We ran DFT (LDA) on a thin (001)-oriented layer of HfZrO4 (~8 Å thick ({101} of the parent tetragonal lattice)) and found that its VBM depth below vacuum is 6.67 eV.

When Nb4As3P [C2] is calculated with DFT (PBE), the average bond length from Nb to its 6 closest atoms is 2.613 Å.

When the (001) surface of TaW2 [Fmmm] (13.6 Å film) is calculated with DFT (PBE), the γ_surf is 3.18 J m-2.

We ran PET-MAD-S 1.6 (machine-learned potential) on Ta3NbAs3P [C2] and found that its S-wave velocity of the polycrystalline material is 2.991 km s⁻¹ and its Debye temperature from elastic constants is 384.6 K.